Calculated properties

Calculations on Au2Zr5N4 (space group R-3m) with r²SCAN yield a V/N of 14.3 Å³/atom. With r²SCAN, we obtain for BiNb3O9 (space group P21) (non-spin-polarized) an E_f of -2.61 eV atom⁻¹. Calculations on Li4MgIn2GeTe2S6 (space group P2) with r²SCAN+rVV10 yield a density of 3.54 g/cm3, an energy relative to competing phases of 52 meV atom⁻¹ and an energy of cohesion of 3.59 eV atom⁻¹. With r²SCAN+U, we obtain for pyrochlore lanthanum dititanate a net magnetic moment μ of 0.00 μB/atom. With r²SCAN+rVV10, we obtain for Pt3AuSb8 (space group R-3) a density of 10.46 g/cm3, an energy relative to competing phases of 10 meV atom⁻¹, an energy of cohesion of 4.11 eV atom⁻¹ and a DOS at EF of 0.30 per eV per atom. Calculations on W7PoO24 (space group P1) with HSE yield a computed electronic band gap Eg with SOC included of 1.84 eV, a density of 7.15 g/cm3 and an energy relative to competing phases of 71 meV atom⁻¹. With r²SCAN, we obtain for Mg2ScAlO5(11-20) (space group R3m) an E_vac − E_VBM (semilocal DFT) of 5.94 eV and an electron affinity (semilocal DFT) of 1.18 eV. Calculations on a (001)-oriented surface of Ni2Ge (dinickel germanide) (space group P21/m) with r²SCAN yield a ΔE_ads of undissociated H2O at the r²SCAN level of -0.49 eV. With HSE, we obtain for MgBe10C4N2 (space group R-3m) a computed bandgap of 2.15 eV. With r²SCAN, we obtain for CaReO4 (space group P21/c) an E_f of -2.35 eV atom⁻¹. With r²SCAN, we obtain for GeSiO4 (space group I-4) a shear modulus of 25 GPa and a Young's modulus E of 58 GPa. Calculations on YZn3P3 (space group P63/mmc) with r²SCAN yield an E_f of -0.75 eV atom⁻¹.